First-principles data

crystal	symmetry	system	functional	remark	result
Ga7AlAs8	F-43m	interstitial W, an ordered alloy	HSE06	a lower state may be missing; this method missed its lab check on levels	emission width at 300 K (hole capture at charge 0) 0.22 eV
rutile GeO2	P42/mnm	Bi on Ge's site	HSE06	a charge may not be stable; this method missed its lab check on levels	emission width at 300 K (hole capture at charge 0) 0.74 eV
luzonite Ga0.75Al0.25As	-	Pb-for-Al substitution, alloy with an ordered atomic arrangement	HSE06	this method missed its lab check on levels	emission width at 300 K (hole capture at charge 0) 0.24 eV
cubic ordered Mg0.75Cd0.25Te	P-43m, cubic	Zr-for-Mg substitution, alloy with an ordered atomic arrangement	DD-RSH-CAM	-	emission width at 300 K (electron capture at charge +2) 0.29 eV
Al4Sb3As	P-43m	Rh on Al's site, an ordered alloy	DD-RSH-CAM	a lower state may be missing	emission width at 300 K (electron capture at charge +1) 0.20 eV
zircon (ZrSiO4)	-	Cl at an interstitial site	DD-RSH-CAM	a lower state may be missing; this method missed its lab check on levels	emission width at 300 K (electron capture at charge 0) 0.89 eV
cubic ordered In0.25Al0.75P	P-43m, cubic	vanadium-for-Al substitution, alloy with an ordered atomic arrangement	DD-RSH-CAM	this method missed its lab check on levels	emission width at 300 K (hole capture at charge -1) 0.28 eV
cubic ordered In0.25Al0.75As	P-43m, cubic	B-for-As substitution, alloy with an ordered atomic arrangement	DD-RSH-CAM	not converged with the cell's size	emission width at 300 K (electron capture at charge -1) 0.29 eV